bare Cu(111) surface, C atom (bonded to 3 H and N; one of 8 alike) of intact adsorbed Sn(NMe2)4, coverage 0.67 × 10¹⁴ cm⁻² by r2SCAN on r2SCAN+rVV10 geometries (remark: partly dissociated, with a bond stretched by over 18%; at best metastable, as a reacted form is lower) -> Q_Bader of C (ground state) 0.38 e, highest minus lowest initial-state C 1s core-level shift (CLS) among like atoms 0.23 eV
bare monoclinic HfO2(001), C atom (bonded to H, 2 C and Hf; one of 5 alike) of intact adsorbed HfCp(NMe2)3, coverage 0.95 per nm² by r2SCAN on r2SCAN+rVV10 geometries (remark: the surface is metastable, as it has a lower form; partly dissociated, with a bond stretched by over 18%; a bond of the surface opens) -> Q_Bader of C (ground state) -0.17 e, final-state Bader charge of C, including the core-hole charge -1.29 e, core-hole-induced increase in the adsorbate's Bader electron count (overestimates CT) 0.16, highest minus lowest initial-state C 1s core-level shift (CLS) among like atoms 0.11 eV
bare a-Al2O3, C atom (bonded to 3 H and O) of intact adsorbed MeOH, coverage 0.90 × 10¹⁴ cm⁻² by r2SCAN on r2SCAN+rVV10 geometries (remark: one small patch, and a learned potential made the glass; at best metastable, as a reacted form is lower) -> Q_Bader of C (ground state) 0.43 e, final-state Bader charge of C, including the core-hole charge -0.63 e, core-hole-induced increase in the adsorbate's Bader electron count (overestimates CT) 0.14
4H-SiC in P63mc, F on C's site next to Ge on Si's site, 4H polytype, charge +3, on the C site with 4 Si at 1.88 to 1.90 Å and the Si site with 4 C at 1.89 to 1.90 Å by DFT-r2SCAN -> Q_C (Bader, single atom at r = 2.3 Å from the defect centre) -2.38 e, C Bader charge (mean of 2 atoms, 2.4 Å from defect centre) -2.38 e, Q_Si (Bader, single atom at r = 2.6 Å from the defect centre) 2.83 e, Si Bader charge (mean of 2 atoms, 2.8 Å from defect centre) 2.71 e, C Bader charge (mean of 2 atoms, 3.2 Å from defect centre) -2.76 e, C Bader charge (mean of 2 atoms, 3.3 Å from defect centre) -2.75 e
OH-terminated α-cristobalite SiO2(101) bearing 4.9 single Si–OH groups per square nanometer, C atom (in C8H19HfN2O2; bonded to 2 H, N and C; one of 2 alike) of the adsorbed product of the step O-Hf(NEtMe)3* + AcOH → O-Hf(NEtMe)2(OAc)* + HNEtMe (earlier: Hf(NEtMe)4 binds at O-H and loses NEtMe as HNEtMe), coverage 0.61 × 10¹⁴ cm⁻² by r2SCAN on r2SCAN+rVV10 geometries (remark: the product may have lower forms) -> Q_Bader of C (ground state) 0.43 e, final-state Bader charge of C, including the core-hole charge -0.72 e, core-hole-induced increase in the adsorbate's Bader electron count (overestimates CT) 0.07, highest minus lowest initial-state C 1s core-level shift (CLS) among like atoms 0.06 eV
bare Ru(0001), C atom (bonded to O and 3 C; one of 4 alike) of intact adsorbed Hf(OtBu)4, coverage 0.63 per nm² by r2SCAN on r2SCAN+rVV10 geometries -> Q_Bader of C (ground state) 0.57 e, final-state Bader charge of C, including the core-hole charge -0.53 e, core-hole-induced increase in the adsorbate's Bader electron count (overestimates CT) 0.53, highest minus lowest initial-state C 1s core-level shift (CLS) among like atoms 0.48 eV
bare InP(110), C atom (bonded to H and 2 O) of intact adsorbed HCOOH, coverage 0.68 per nm² by r2SCAN on r2SCAN+rVV10 geometries -> Q_Bader of C (ground state) 1.63 e
β-Si3N4 (0001) surface without adsorbates, C atom (in C8H19N2Si; bonded to 3 H and C; one of 6 alike) of reacted SiH2(NHtBu)2 (split into C8H19N2Si (on N and Si), H (on Si) and 2 × H (on N)), coverage 0.67 × 10¹⁴ cm⁻² by r2SCAN on r2SCAN+rVV10 geometries (remark: the surface is metastable, as it has a lower form; other products may be lower) -> Q_Bader of C (ground state) -0.04 e, final-state Bader charge of C, including the core-hole charge -1.11 e, core-hole-induced increase in the adsorbate's Bader electron count (overestimates CT) 0.15, highest minus lowest initial-state C 1s core-level shift (CLS) among like atoms 0.34 eV
TiN(111) slab capped by a complete layer of NH in place of the next N plane, C atom (in C6H18N3Ti; bonded to 3 H and N; one of 2 alike) of the adsorbed product of the step N-Ti(NEtMe)3* + NH3 → N-Ti(NH2)(NEtMe)2* + HNEtMe (earlier: Ti(NEtMe)4 binds at N-H and loses NEtMe as HNEtMe), coverage 1.08 × 10¹⁴ cm⁻² by r2SCAN on r2SCAN+rVV10 geometries (remark: an idealized termination; the product may have lower forms; the hole is probably overscreened in this small cell) -> final-state Bader charge of C, including the core-hole charge -0.76 e, core-hole-induced increase in the adsorbate's Bader electron count (overestimates CT) 0.46
clean Ge(100)-p(2×2) surface with asymmetric dimers, C atom (in C2H6N; bonded to 3 H and N; one of 2 alike) of the adsorbed product of the step ZrCp(NMe2)3 → Zr(C5H5)(NMe2)2* + NMe2*, coverage 0.78 × 10¹⁴ cm⁻² by r2SCAN on r2SCAN+rVV10 geometries (remark: the product may have lower forms) -> Q_Bader of C (ground state) 0.37 e, final-state Bader charge of C, including the core-hole charge -0.75 e, core-hole-induced increase in the adsorbate's Bader electron count (overestimates CT) 0.17, highest minus lowest initial-state C 1s core-level shift (CLS) among like atoms 0.15 eV
bare Co(0001) surface, C atom (bonded to 3 H and Al) of intact adsorbed AlMe2Cl, coverage 1.19 × 10¹⁴ cm⁻² by r2SCAN on r2SCAN+rVV10 geometries (remark: partly dissociated, with a bond stretched by over 18%; at best metastable, as a reacted form is lower; the hole is probably overscreened in this small cell) -> final-state Bader charge of C, including the core-hole charge -1.35 e, core-hole-induced increase in the adsorbate's Bader electron count (overestimates CT) 0.69
bare rutile TiO2(110), C atom (in C5H7O2; bonded to O and 2 C; one of 2 alike) of reacted acetylacetone (enol) (split into C5H7O2 (on Ti) and H (on O)), coverage 0.87 per nm² by r2SCAN on r2SCAN+rVV10 geometries (remark: other products may be lower) -> Q_Bader of C (ground state) 0.76 e, final-state Bader charge of C, including the core-hole charge -0.37 e, core-hole-induced increase in the adsorbate's Bader electron count (overestimates CT) 0.26
bare bixbyite In2O3(111), C atom (bonded to 3 H and C; 2.3 Å above the adsorbate-free surface's top heavy atom; one of 3 alike) of intact adsorbed Hf(NEtMe)4, coverage 0.56 per nm² by r2SCAN on r2SCAN+rVV10 geometries -> Q_Bader of C (ground state) -0.03 e, final-state Bader charge of C, including the core-hole charge -1.11 e, core-hole-induced increase in the adsorbate's Bader electron count (overestimates CT) 0.14, highest minus lowest initial-state C 1s core-level shift (CLS) among like atoms 0.68 eV
hydroxylated hexagonal La2O3(0001) with a surface OH concentration of 10.0 × 10¹⁴ cm⁻², C atom (in C9H24N3Zr; bonded to 3 H and C; one of 3 alike) of the adsorbed product of the step O-H* + Zr(NEtMe)4 → O-Zr(NEtMe)3* + HNEtMe, coverage 0.83 × 10¹⁴ cm⁻² by r2SCAN on r2SCAN+rVV10 geometries (remark: one of several forms of this termination; the surface is metastable, as it has a lower form; the product may have lower forms) -> Q_Bader of C (ground state) 0.03 e, highest minus lowest initial-state C 1s core-level shift (CLS) among like atoms 0.29 eV
bare W(110) surface, C atom (in C5H13O2Si; bonded to 3 H and C) of reacted Si(nPr)(OMe)3 (split into C5H13O2Si (on W) and CH3O (on W)), coverage 0.67 × 10¹⁴ cm⁻² by r2SCAN on r2SCAN+rVV10 geometries (remark: other products may be lower) -> Q_Bader of C (ground state) 0.07 e
AlN(10-10) (clean surface), C atom (in C4H10Al; bonded to 3 H and C; C-C 1.54 Å) of reacted AlEt3 (split into C4H10Al (on Al and N) and C2H5 (on Al)), coverage 1.08 × 10¹⁴ cm⁻² by r2SCAN on r2SCAN+rVV10 geometries (remark: other products may be lower) -> Q_Bader of C (ground state) 0.00 e, final-state Bader charge of C, including the core-hole charge -1.13 e, core-hole-induced increase in the adsorbate's Bader electron count (overestimates CT) 0.15
bare zinc-blende ZnS(110), C atom (bonded to H and 2 C) of intact adsorbed acetylacetone (enol), coverage 0.82 × 10¹⁴ cm⁻² by r2SCAN on r2SCAN+rVV10 geometries (remark: less sure, as electrons probably drifted into a level that the hole pulls down) -> final-state Bader charge of C, including the core-hole charge -1.28 e, core-hole-induced increase in the adsorbate's Bader electron count (overestimates CT) 0.19
hydroxylated β-Ga2O3(010) (5.8 terminal OH/nm², 5.8 bridging OH/nm²), C atom (bonded to H and 2 O) of intact adsorbed HCOOH, coverage 0.73 × 10¹⁴ cm⁻² by r2SCAN on r2SCAN+rVV10 geometries (remark: partly dissociated, with a bond stretched by over 18%; at best metastable, as a reacted form is lower; less sure, as electrons probably drifted into a level that the hole pulls down) -> final-state Bader charge of C, including the core-hole charge 0.48 e, core-hole-induced increase in the adsorbate's Bader electron count (overestimates CT) 0.33
bare Al(111) surface, C atom (in C5H5; bonded to H and 2 C; one of 4 alike) of the adsorbed product of the step CoCp2 → Co(C5H5)* + C5H5*, coverage 0.91 × 10¹⁴ cm⁻² by r2SCAN on r2SCAN+rVV10 geometries (remark: the product may have lower forms) -> Q_Bader of C (ground state) -0.18 e, final-state Bader charge of C, including the core-hole charge -1.30 e, core-hole-induced increase in the adsorbate's Bader electron count (overestimates CT) 0.56, highest minus lowest initial-state C 1s core-level shift (CLS) among like atoms 0.25 eV
wurtzite ZnO(10-10) fluorinated to 11.9 F/nm², C atom (bonded to 3 H and N; one of 4 alike) of intact adsorbed SiMe2(NMe2)2, coverage 0.75 × 10¹⁴ cm⁻² by r2SCAN on r2SCAN+rVV10 geometries (remark: the surface is metastable, as it has a lower form; a bond of the surface opens) -> Q_Bader of C (ground state) 0.32 e, final-state Bader charge of C, including the core-hole charge -0.76 e, core-hole-induced increase in the adsorbate's Bader electron count (overestimates CT) 0.09, highest minus lowest initial-state C 1s core-level shift (CLS) among like atoms 0.27 eV